Au2ZnSiSe2Te2 [C2] was studied in AM05, where its enthalpy of formation equals -0.02 eV/atom.

tetragonal Ru2Rh [I4/mmm] was studied in r2SCAN, where its atomic volume equals 13.6 Å³/atom.